amorphous SiO2 with 4.1 OH per nm², carrying the product of O-H* + Mo(C6H6)2 → O-Mo(C6H6)(C6H6·H)*, reaction Mo(C6H6)(C6H6·H)* + H2 → MoH(C6H6)(C6H6·H)* + H* (with that H on an atom that held the fragment, and then MoC12H14 leaves to the gas), 1.45 nm² cell, gas at 10 Pa by transition-state theory on rev-vdW-DF2//r2SCAN+rVV10 (remark: not checked against measurements; a lower path may exist; an upper limit; one patch of a glass that a learned potential made; the precursor's own reaction is doubtful; the slab has a lower form; with estimated vibrations) -> log10 of the net rate per site in s⁻¹, ignoring competing reactions (150 °C) -5.2, log10 of the net rate per site in s⁻¹, ignoring competing reactions (250 °C) -3.1, log10 of the net rate per site in s⁻¹, ignoring competing reactions (350 °C) -2.0, log10 of the net rate per site in s⁻¹, ignoring competing reactions (450 °C) -1.2